Computed values

compound & space group & theory & total magnetic moment per atom [Bohr magnetons per atom] \\
\hline
GaNaOSe & P6_3/m, no. 176 & r2SCAN+rVV10 & 0.0 \\
Ti5N4H & R-3m, no. 166 & r²SCAN & 0.0 \\
Na2TaSbO6 & P21/m & r²SCAN & 0.0 \\
GaMg3H & Pm-3m, no. 221 & r²SCAN & 0.0 \\
Zr6AgBi2 & P-62m & GGA-PBEsol & 0.0 \\
Al2Mg2Se5 & P-3m1, no. 164 & rev-vdW-DF2 & 0.0 \\
CuLiK2F6 & Fm-3m, no. 225 & r²SCAN & 0.0 \\
PbHgAu & F-43m, no. 216 & r²SCAN & 0.0 \\